{"compound": "H2(ads) on Cl-precovered Rh(211) with an Cl areal density of 5.6 × 10^14 cm⁻²", "system": "supercell area of 1.07 nm²", "method": "r²SCAN+rVV10//rev-vdW-DF2", "remark": "the same calculation in rev-vdW-DF2 missed its lab check on clean surfaces; the slab's lower magnetic state isn't used", "adsorption energy E_ads (negative = bound) [eV]": -0.44}
{"compound": "a-SiO2 surface at a coverage of 4.1 OH/nm²", "system": "band of the rock of CH3 bonded to Si (the 2nd highest in wavenumber of 3 such; one mode per cell) at the reacting site after the step O-H* + O-SiMe2(NMe2)* → (O)2SiMe2* + HNMe2 (earlier: SiMe2(NMe2)2 binds at O-H and loses NMe2 as HNMe2), 1.5 nm² surface cell", "method": "rev-vdW-DF2", "remark": "not checked against measurements; one small patch, and a learned potential made the glass; the product may have lower forms", "IR intensity per cell with the field normal to the surface [km/mol]": 0.2}
{"compound": "substitutional H on one Si site 5.6 Å below the Si-terminated ZrSi2(021) surface", "system": "axes c < a < b, H sits at the side of the vacancy, whose formation is included", "method": "BEEF-vdW on rescaled rev-vdW-DF2 geometries", "remark": "the same calculation in rev-vdW-DF2 missed its lab check on pure metals", "substitution energy of H for Si, H from gaseous ½ H2, Si returned to solid Si [eV]": 1.71}
{"compound": "amorphous 1:4:1 indium-gallium-zinc oxide", "system": "H atom (neighbours Ga at 1.60 Å (which has 4 O); nearest O at 2.78 and 2.80 Å) at an O vacancy holding one H (charge +1; as H on metal; the missing O was bonded to 1 In and 2 Ga; nearest metals Ga at 2.1 Å, In at 2.5 Å, Ga at 2.6 Å, Ga at 3.2 Å and Ga at 3.4 Å)", "method": "HSE06 on r²SCAN geometries", "remark": "such values missed their lab check, which had only other elements; a learned potential made the glass", "quadrupolar coupling C_Q(²H) [MHz]": 0.069, "asymmetry parameter of the nuclear quadrupole interaction": 0.03}
{"compound": "4H-SiC", "system": "pair made of a substitutional Sc impurity at the Si site and a substitutional Sc impurity at the Si site, 4H polytype, charge -1, spin 1/2, on the quasi-cubic site of Si and the quasi-cubic site of Si, about C1 symmetry, nucleus: C with 4 Si at 1.89 to 1.92 Å, 3.02 Å from the atom with the most spin", "method": "DFT-HSE06", "smallest-magnitude principal value of the ¹³C hyperfine tensor [MHz]": 5.32, "¹³C hyperfine tensor eigenvalue with the second-largest absolute value [MHz]": 5.52, "¹³C hyperfine tensor eigenvalue with the largest absolute value [MHz]": 16.9, "core contribution to A_iso(¹³C) [MHz]": -3.82}
{"compound": "bare m-HfO2(-111) surface", "system": "N atom (in C2H6N; bonded to 2 C, and to Hf of the surface) of the adsorbed product of the step Ta(NMe2)5 → Ta(NMe2)4* + NMe2*, surface concentration Γ = 0.76 nm⁻²", "method": "PBEsol ΔSCF on r²SCAN+rVV10 geometries", "remark": "its lab check passed, but had no case like this; the product may have lower forms", "N 1s core ionization energy (relative to the vacuum level of the surface with no adsorbate, calibrated using one experimental peak) [eV]": 402.38}
{"compound": "α-Al2O3", "system": "pair made of a substitutional Si impurity at the Al site and a substitutional Mg impurity at the Al site, charge +1, spin 1/2, about C1 symmetry, nucleus: O with 3 Al at 1.85 to 1.92 Å and 1 Mg at 2.09 Å, 2.68 Å from the atom with the most spin", "method": "DFT-HSE06", "p-orbital spin population in the atom's PAW sphere [electrons]": 0.022}
{"compound": "rutile SnO2", "space_group": "P42/mnm", "system": "Pd on Sn's site, charge +1, spin 1/2, about C2v symmetry, nucleus: Sn with 6 O at 2.05 to 2.10 Å, 5.49 Å from the atom with the most spin, mean of 2 alike", "method": "DFT-HSE06", "spin-up minus spin-down electron count in the atom's Voronoi cell [electrons]": -0.001, "p-orbital spin population in the atom's PAW sphere [electrons]": -0.001}
{"compound": "rutile (TiO2)", "system": "substitutional Ir impurity at the Ti site, total spin moment of 1 μB in the 0 charge state and 0 μB in the -1 charge state", "method": "HISS", "remark": "depends on the cell's size; such values missed their lab check", "E(q = 0, Req of q = -1) − E(q = 0, Req of q = 0) [eV]": 0.76, "electron–phonon coupling strength (Huang–Rhys factor) in charge state 0, from the geometry of charge state -1": 11, "ħω_eff, charge state q = 0, along the 0/-1 configuration coordinate [meV]": 60, "E(q = -1, Req of q = 0) − E(q = -1, Req of q = -1) [eV]": 0.75, "electron–phonon coupling strength (Huang–Rhys factor) in charge state -1, from the geometry of charge state 0": 11, "ħω_eff, charge state q = -1, along the 0/-1 configuration coordinate [meV]": 59}
{"compound": "O diffusion along the Σ5 (310)[001] symmetric tilt grain boundary in fcc Ir", "method": "DFT-PBEsol", "remark": "the same calculation in r2SCAN missed its lab check", "solute segregation energy from the preferred site in bulk iridium (negative for binding) [eV]": -1.67}
{"compound": "O_3≡Si• dangling-bond centre near the interface of nitrided SiO2 on Si0.75Ge0.25(110) strained to Si", "system": "6.1 Å into the amorphous SiO2 from interface 1, total charge 0, reaction: Si• + HF → Si-F + H", "method": "RPBE", "remark": "one path at one site in one model; not checked against measurements", "ΔE_rxn (separated reactants → separated products) [eV]": -0.63}
{"compound": "EtSH adsorbed on fluorinated rutile GeO2(110), with 5.6 terminal F and 5.6 bridging F per nm²", "system": "adsorbed as the whole molecule, 0.93 per square nanometre", "method": "rev-vdW-DF2//r²SCAN+rVV10", "remark": "not checked against measurements; the gap nearly closes, so it's sensitive to the cell and method; depends on the slab's thickness", "adsorption energy (negative if bound) [eV]": -0.56}
{"compound": "GaN", "system": "pair made of a substitutional In impurity at the Ga site and a substitutional F impurity at the N site, charge +1, spin 1/2, about Cs symmetry, nucleus: N with 3 Ga at 1.92 to 1.93 Å and 1 In at 2.12 Å, 2.12 Å from the atom with the most spin, mean of 2 alike", "method": "r²SCAN on HSE06 geometries", "remark": "this charge is never the stable one; in a test radical the isotropic part was over 25% off the all-electron value", "¹⁴N isotropic hyperfine coupling constant [MHz]": 19.4, "nitrogen-14 anisotropic hyperfine parameter (A∥ − a)/2 [MHz]": 3.03}
{"compound": "tetragonal SrTiO3", "space_group": "I4/mcm", "system": "Ru on Ti's site, charge -1, spin 1/2, about C4h symmetry, nucleus: O with 1 Ti at 1.84 Å, 1 Ru at 2.03 Å and 4 Sr at 2.75 to 2.78 Å, 2.03 Å from the atom with the most spin, mean of 2 alike", "method": "DD-PBE0 on HSE06 geometries", "remark": "some of the distortion may be the host's own", "¹⁷O hyperfine coupling (Axx + Ayy + Azz)/3 [MHz]": 0.38, "A_dip(¹⁷O) (A∥ = A_iso + 2A_dip) [MHz]": 0.68, "oxygen-17 quadrupole coupling constant (QCC) [MHz]": -2.76, "spin-up minus spin-down electron count in the atom's Voronoi cell [electrons]": -0.001}
{"compound": "C–O bond scission in adsorbed CO on NbSi2(10-12) (Si-terminated) with 13.7 extra Si atoms per nm²", "system": "supercell area of 1.53 nm²", "method": "optB88-vdW//rev-vdW-DF2", "remark": "the same calculation in rev-vdW-DF2 missed its lab check on clean surfaces' barriers; the layer has a lower arrangement that the search missed; the surface itself rearranges", "reverse Ea relative to isolated adsorbed products [eV]": 2.08, "ETS − E(gas-phase reactant) [eV]": -0.39, "coverage-induced shift of the transition-state energy from its clean-surface value, both relative to the gas phase [eV]": -0.04}
{"compound": "Si(110) surface whose outermost atoms are each bonded to one terminal H", "system": "ordered monolayer of the alkene C14H28 (Si-H* + R-CH=CH2 → Si-CH2CH2R*, R = dodecyl)", "method": "BEEF-vdW on rev-vdW-DF2 geometries", "remark": "this kind of calculation missed its lab check", "preferred areal density based on per-molecule energy (3.19 versus 4.79) [molecules/nm²]": 3.19}